Computed values

Ti₂Au₂C [R3̄m], (101̄1) facet, 10.5 Å film by r2SCAN+SOC (remark: doubtful: it includes the strain energy of another functional's geometry) -> surface energy 1.65 J m⁻²
SrScSb [P4/nmm], (100) surface, 9.0 Å film by r²SCAN -> surface energy 0.81 J m⁻²